DFT results

Task: estimate the PBE+D3 result for Cd2S3SeZn2 in P3m1, no. 156 (+2.4% uniaxial strain along [1-100]).
Answer: computed smallest direct gap 0.708 eV

Q: What does DFT (PBE) give for Pb3Ti2SiO9 in P4/mmm?
A: The computed smallest direct gap is 1.173 eV.

Q: What does r²SCAN+rVV10 give for C8GeSi7 in P3m1, no. 156 (-1% uniaxial strain along [0001])?
A: The computed smallest direct gap is 3.756 eV.

Task: estimate the DFT (PBE) result for Li5O5Ta in C2/m, no. 12 (+1.5% uniaxial strain along [100]).
Answer: computed smallest direct gap 3.852 eV